Calculations on ReCsH2Br8 [C2/m, monoclinic] with r2SCAN+rVV10 yield a ΔEf of -0.62 eV per atom.

Calculations on Pb3SrI8 [R-3m, rhombohedral] with r2SCAN+rVV10 yield a ΔEf of -1.03 eV per atom.